C11H14Cl2O (P21)
functional: r2SCAN+rVV10
mean Bader basin volume (C): 8.7 Å³
mean Bader basin volume (H): 6.4 Å³
mean Bader basin volume (O): 18.5 Å³
mean Bader basin volume (Cl): 30.0 Å³

Ba4Bi3ScO12 (barium bismuth scandium oxide) (Im-3m)
functional: r2SCAN meta-GGA
mean Bader basin volume (Ba): 23.6 Å³
mean Bader basin volume (Bi): 13.2 Å³
mean Bader basin volume (Sc): 8.5 Å³
mean Bader basin volume (O): 14.4 Å³

RbBa2BiO5 (rubidium barium bismuth oxide) (Immm)
functional: r2SCAN meta-GGA
mean Bader basin volume (Rb): 27.0 Å³
mean Bader basin volume (Ba): 25.1 Å³
mean Bader basin volume (Bi): 12.7 Å³
mean Bader basin volume (O): 16.4 Å³

Sc4AuSnN (scandium gold tin nitride) (Cmcm)
functional: r2SCAN meta-GGA
mean Bader basin volume (Sc): 11.6 Å³
mean Bader basin volume (Au): 37.2 Å³
mean Bader basin volume (Sn): 38.8 Å³
mean Bader basin volume (N): 14.1 Å³

Ba5AsI5 (C2/m)
functional: r2SCAN+rVV10
mean Bader basin volume (Ba): 30.9 Å³
mean Bader basin volume (As): 49.9 Å³
mean Bader basin volume (I): 54.7 Å³

intermetallic CaAuIn5 (P4/mmm)
functional: r2SCAN meta-GGA
mean Bader basin volume (Ca): 14.4 Å³
mean Bader basin volume (Au): 26.2 Å³
mean Bader basin volume (In): 26.7 Å³

SrAg2InSn (Imm2)
functional: r2SCAN meta-GGA
mean Bader basin volume (Sr): 21.1 Å³
mean Bader basin volume (Ag): 25.3 Å³
mean Bader basin volume (In): 25.5 Å³
mean Bader basin volume (Sn): 31.0 Å³

Cs2CuFe3F12 (cesium copper iron fluoride) (P-1)
functional: r2SCAN+U
mean Bader basin volume (Cs): 38.3 Å³
mean Bader basin volume (Cu): 8.8 Å³
mean Bader basin volume (Fe): 7.9 Å³
mean Bader basin volume (F): 14.7 Å³